Computed values

* gallium–antimony neutral-atom pair in isolation, lowest electronic state found, relative to the separate atoms: scalar-relativistic r²SCAN (remark: not checked against measurements) interaction energy at a separation of 0.3 Å 9606.7 eV, interaction energy at a separation of 0.35 Å 6460.4 eV, interaction energy at a separation of 0.4 Å 4554.4 eV, interaction energy at a separation of 0.45 Å 3231.3 eV, interaction energy at a separation of 0.5 Å 2302.4 eV, interaction energy at a separation of 0.6 Å 1263.1 eV